Formula  Space group  Case  Theory  Remark  Result
TaCu3Zn2  No. 123  point defect Sn_Ta, 1/4 substitution  r2SCAN+SOC  -  D(E) averaged from about 0.4 eV below to about 0.4 eV above E_F 0.340 states/eV per atom
Zr4SiC2  Cmcm  P substituting for C, 1 in 8  PET-OMat-S (machine-learned potential)  -  substitution energy E_sub -0.50 eV
W2NiP3(100) surface  No. 12  18.2 Å thick film  HSE06  -  calculated bandgap 0.00 eV
TaPd2  No. 71  point defect Ag_Ta, 1/9 substitution  HISS  -  D(E) averaged from about 0.4 eV below to about 0.4 eV above E_F 0.409 states/eV per atom
PtAg2  No. 164  -  BLYP  doubtful: it includes the strain energy of another functional's geometry  enthalpy of formation 0.02 eV per atom
AgInZrTe3(010) surface  No. 11  4.1 Å thick film  HISS  -  calculated bandgap 1.80 eV
TiPdTe4  P-3m1  Zr substituting for Ti, 1 in 4  vdW-DF2  -  D(E) averaged from about 0.4 eV below to about 0.4 eV above E_F 0.638 states/eV per atom
CaAl2Se2Te2  Cccm  -  r2SCAN  -  enthalpy of formation -1.14 eV per atom